{"compound": "Ca2RhAl3", "space_group": "R-3m", "system": "neutral Rh vacancy, 24-atom cell, from the pure elements", "method": "rev-vdW-DF2", "remark": "doubtful: it includes the strain energy of another functional's geometry", "defect formation enthalpy ΔHf [eV]": 2.28}